Formula; Case; Theory; Remark; Areal Bader charge density of the bottom Ru [e/nm²]; σ_Bader(TaN) [e/nm²]; top Ru net Bader charge per unit interface area [e/nm²]
the hcp Ru(0001) / 7 atomic planes of N-terminated rock-salt TaN(111) / hcp Ru(0001) junction; listed from the bottom up, matched at 4:3:4 surface cells, strained by up to 0.3%, each crystal's close-packed rows turned from the last one's by 30° then 30°; r2SCAN; "an idealized interface; a layer is distorted or partly rebuilt"; -4.1; 8.2; -4.1